Computed values

crystal	space group	expt.	method	remark	E_f [eV per atom]
tetragonal MoPt4Ni3	#139	-	BLYP	doubtful: it includes the strain energy of another functional's geometry	-0.10
trigonal SrTlO6I	#149	-	DFT-PBEsol	-	-1.25
tetragonal RhCo6Pt	#123	-	r2SCAN-L	doubtful: it includes the strain energy of another functional's geometry	0.02
triclinic C10H12P2O8S2	#2	-	DFT-r2SCAN	doubtful: it includes the strain energy of another functional's geometry	-0.35
orthorhombic ZrTe5	#63	-	BEEF-vdW	-	-0.48
triclinic C18H12N2S2	#2	-	rVV10	-	-0.06
orthorhombic AlAs	#63	AlAs (cubic, F-43m): formation enthalpy -116.3 kJ/mol (298 K)	SG4	-	-0.22
monoclinic La6Bi3PS2	#12	-	DFT-HSE06	-	-1.70